Simulation summary

1. perovskite AlTi3C: DFT-LDA ΔHf -0.64 eV atom⁻¹
2. CaSrBa2S4 [Imma, orthorhombic]: B1WC (remark: doubtful: it includes the strain energy of another functional's geometry) total energy with respect to the P2/m-ordered phase 0.089 meV atom⁻¹